First-principles data

CaMgSbI, sheet, two layers, turned 180°, I over I by rVV10 → VBM depth below vacuum 5.25 eV
LuOBr, sheet, two layers, parallel, Br over Lu by mBEEF → VBM depth below vacuum 7.79 eV
Sc2Se3, sheet, two layers, parallel, Se over Sc by DFT (r2SCAN) → VBM depth below vacuum 6.65 eV
HfSSe, atomically thin sheet, 2L, parallel, top-layer Se over bottom-layer S by PBE0@PBE (remark: doubtful) → VBM depth below vacuum 6.57 eV
CaClSTl, atomically thin sheet, 2L, parallel, top-layer Tl over bottom-layer Ca by rev-vdW-DF2 (remark: doubtful) → VBM depth below vacuum 7.09 eV
chromium sulfide chloride, atomically thin sheet, bilayer, 180° twist, Cl on top of Cr by hybrid DFT (HSE06) (remark: doubtful) → VBM depth below vacuum 7.88 eV
silicon disulfide, atomically thin sheet, 2L, parallel orientation, S eclipsing S by HSE06+D3 → VBM depth below vacuum 7.01 eV
HNbS2, atomically thin sheet, double layer, interlayer rotation 180°, S–S eclipsed across the interface by TASK → VBM depth below vacuum 6.73 eV
FI2La, atomically thin sheet, 2L, parallel orientation, I eclipsing I by DFT-LDA → VBM depth below vacuum 6.68 eV
As2STe2, atomically thin sheet by DFT-LDA → VBM depth below vacuum 5.11 eV
SiP, sheet, two layers, parallel, P over P by DFT (r2SCAN) → VBM depth below vacuum 5.92 eV
H2S2Sr, atomically thin sheet, bilayer, 180° twist, H on top of S by PBEsol+D3(BJ) → VBM depth below vacuum 5.21 eV
gallium(II) selenide, atomically thin sheet by PBEsol+D3(BJ) → VBM depth below vacuum 5.54 eV
In2SSe, atomically thin sheet, 2L, parallel, top-layer S over bottom-layer In by r2SCAN+rVV10 (remark: doubtful) → VBM depth below vacuum 5.98 eV
At2Pb, atomically thin sheet by rev-vdW-DF2 → VBM depth below vacuum 6.11 eV
AlGaSSe, atomically thin sheet by HISS (remark: doubtful) → VBM depth below vacuum 6.33 eV
NiO2, sheet by rVV10 → VBM depth below vacuum 8.31 eV
HgSe2Sn, atomically thin sheet, 2L, parallel orientation, Se eclipsing Se by HSE06+D3(BJ) (remark: doubtful) → VBM depth below vacuum 4.44 eV
SeTe2, atomically thin sheet, double layer, interlayer rotation 180°, Te–Te eclipsed across the interface by r2SCAN+D3(BJ) (remark: doubtful) → VBM depth below vacuum 5.85 eV
cadmium(II) bromide, atomically thin sheet, bilayer, 180° twist, Br on top of Cd by HSE06@PBE → VBM depth below vacuum 7.97 eV
Bi2Pb2S5, atomically thin sheet, 2L, parallel, top-layer S over bottom-layer Bi by DFT-LDA → VBM depth below vacuum 6.24 eV
HISeZr, atomically thin sheet, 2L, parallel, top-layer Se over bottom-layer Zr by r2SCAN+D3(BJ) (remark: doubtful) → VBM depth below vacuum 3.18 eV
PbSeTeZn, atomically thin sheet, bilayer, 180° twist, Se on top of Te by r2SCAN+D3(BJ) (remark: doubtful) → VBM depth below vacuum 5.60 eV
S2Sb2Te, atomically thin sheet, 2L, parallel orientation, S eclipsing S by rev-vdW-DF2 → VBM depth below vacuum 6.00 eV